{"formula": "orthorhombic La2Au3Al5", "sg": "Ibam", "xc": "GGA-PBEsol", "density [g cm⁻³]": 8.21, "density of states at the Fermi energy [per eV per atom]": 0.46}
{"formula": "FeAl2I8", "sg": "C2/m", "xc": "r2SCAN+U+rVV10", "density [g cm⁻³]": 4.41, "energy above the lowest-energy combination of other phases [meV/atom]": -4}
{"formula": "orthorhombic TaNb2SiB", "sg": "Cmcm", "xc": "GGA-PBE", "density [g cm⁻³]": 9.01, "energy above the lowest-energy combination of other phases [meV/atom]": 103, "E_coh per atom [eV atom⁻¹]": 7.19, "density of states at the Fermi energy [per eV per atom]": 0.34}
{"formula": "hexagonal GdPdIn", "sg": "P-62m", "xc": "r²SCAN", "density [g cm⁻³]": 9.43, "energy above the lowest-energy combination of other phases [meV/atom]": -44, "E_coh per atom [eV atom⁻¹]": 4.37, "density of states at the Fermi energy [per eV per atom]": 0.56}
{"formula": "triclinic Nb2I5Br3", "sg": "P1", "xc": "r2SCAN+rVV10", "density [g cm⁻³]": 5.17, "energy above the lowest-energy combination of other phases [meV/atom]": 21, "E_coh per atom [eV atom⁻¹]": 3.27}
{"formula": "rhombohedral La2Pd6Cu11", "sg": "R-3m", "xc": "r²SCAN", "density [g cm⁻³]": 9.45, "energy above the lowest-energy combination of other phases [meV/atom]": 7, "E_coh per atom [eV atom⁻¹]": 4.30, "density of states at the Fermi energy [per eV per atom]": 0.30}
{"formula": "monoclinic Al(OH)F2·H2O", "sg": "C2/m", "xc": "r2SCAN+rVV10", "density [g cm⁻³]": 2.61, "energy above the lowest-energy combination of other phases [meV/atom]": 32, "E_coh per atom [eV atom⁻¹]": 4.52}
{"formula": "monoclinic BaHf(BO3)2", "sg": "P21/m", "xc": "GGA-PBE", "density [g cm⁻³]": 5.76, "energy above the lowest-energy combination of other phases [meV/atom]": 63, "E_coh per atom [eV atom⁻¹]": 6.85}
{"formula": "cubic LiTaIrAl", "sg": "F-43m", "xc": "GGA-PBE", "density [g cm⁻³]": 11.56, "energy above the lowest-energy combination of other phases [meV/atom]": -109, "E_coh per atom [eV atom⁻¹]": 5.80}
{"formula": "triclinic Ca2Mn3Si5N10", "sg": "P1", "xc": "r²SCAN", "density [g cm⁻³]": 3.84, "energy above the lowest-energy combination of other phases [meV/atom]": 74, "E_coh per atom [eV atom⁻¹]": 5.38}
{"formula": "monoclinic K2CuAuCl6", "sg": "C2/m", "xc": "r2SCAN+rVV10", "density [g cm⁻³]": 3.68, "energy above the lowest-energy combination of other phases [meV/atom]": 14, "E_coh per atom [eV atom⁻¹]": 3.08}
{"formula": "orthorhombic GaAlN2", "sg": "Pna21", "xc": "GGA-PBE", "density [g cm⁻³]": 4.63, "energy above the lowest-energy combination of other phases [meV/atom]": 0, "E_coh per atom [eV atom⁻¹]": 5.06}
{"formula": "monoclinic BiSn2Se2I3", "sg": "P21/c", "xc": "r2SCAN+rVV10", "density [g cm⁻³]": 6.03, "energy above the lowest-energy combination of other phases [meV/atom]": 19, "E_coh per atom [eV atom⁻¹]": 2.89}
{"formula": "UMgRu2", "sg": "Fm-3m", "xc": "GGA-PBE", "density [g cm⁻³]": 11.16, "energy above the lowest-energy combination of other phases [meV/atom]": 30, "E_coh per atom [eV atom⁻¹]": 5.50, "density of states at the Fermi energy [per eV per atom]": 1.91}
{"formula": "tetragonal CaHI", "sg": "P4/nmm", "experiment": "density 3.76 g/cm³ (PbFCl type)", "xc": "vdW-DF-cx", "density [g cm⁻³]": 4.07, "energy above the lowest-energy combination of other phases [meV/atom]": -41}
{"formula": "orthorhombic LiMn3Pt", "sg": "P212121", "xc": "r²SCAN", "density [g cm⁻³]": 8.33, "E_coh per atom [eV atom⁻¹]": 3.69, "density of states at the Fermi energy [per eV per atom]": 0.514}
{"formula": "hexagonal TbHg3", "sg": "P63/mmc", "xc": "GGA-PBE", "density [g cm⁻³]": 13.08, "energy above the lowest-energy combination of other phases [meV/atom]": -52, "density of states at the Fermi energy [per eV per atom]": 0.51}
{"formula": "cubic NaLi2FeF6", "sg": "Fm-3m", "xc": "r2SCAN+U", "density [g cm⁻³]": 2.60}
{"formula": "CoO2", "sg": "Pnnm", "xc": "r2SCAN+U+rVV10", "density [g cm⁻³]": 6.08, "density of states at the Fermi energy [per eV per atom]": 0.018}
{"formula": "LaGdSc2O6", "sg": "Pmn21", "xc": "GGA-PBE", "density [g cm⁻³]": 6.08, "energy above the lowest-energy combination of other phases [meV/atom]": 12, "E_coh per atom [eV atom⁻¹]": 6.99}
{"formula": "orthorhombic Ti3Sb", "sg": "Cmcm", "xc": "GGA-PBE", "density [g cm⁻³]": 6.19, "E_coh per atom [eV atom⁻¹]": 5.01, "density of states at the Fermi energy [per eV per atom]": 1.06}
{"formula": "rhombohedral Li10Ir4Ga5", "sg": "R-3m", "xc": "r²SCAN", "density [g cm⁻³]": 7.70, "energy above the lowest-energy combination of other phases [meV/atom]": 4, "E_coh per atom [eV atom⁻¹]": 3.50, "density of states at the Fermi energy [per eV per atom]": 0.35}
{"formula": "tetragonal Ca2MnO4", "sg": "I4/mmm", "experiment": "density 4.067 g/cm³ (K2NiF4 type, powder, 298 K, from measured lattice constants, X-ray density)", "xc": "r2SCAN+U+rVV10", "density [g cm⁻³]": 4.14, "energy above the lowest-energy combination of other phases [meV/atom]": 7}
{"formula": "cubic Ba2PBr", "sg": "Fd-3m", "experiment": "Ba2PBr (anti-α-NaFeO2 type, R-3m): density 4.33 g/cm³", "xc": "r2SCAN+rVV10", "density [g cm⁻³]": 4.36, "energy above the lowest-energy combination of other phases [meV/atom]": -61, "E_coh per atom [eV atom⁻¹]": 4.22}